At the PBEsol level, a freestanding sheet of CoCrS2Br2 (strained +1.6% along both in-plane axes) shows a calculated energy gap of 0.00 eV. At the PBE level, BaPbSn2O6 (P4/mmm) shows a K_0 of 139 GPa. According to LDA, Ti3Co3GeSi2 (P-6) (-1.2% uniaxial strain along [1-100]) has a D(E) averaged from about 0.2 eV below to about 0.2 eV above E_F of 0.731 states/eV per atom, a strain energy E_s of 1.376 meV atom⁻¹ and a uniaxial stress (tension positive) of -3.140 GPa. According to r²SCAN, Cs2In2Fe2O7 (P-31m) has a largest atomic spin magnetic moment of 4.130 μ_B.